Simulation summary

MACE-MPA-0 (machine-learned potential) predicts that Te substituting for Sb in CuPt-ordered In2AsSb (R3m) (1 in 7) has a substitution energy of -0.3 eV.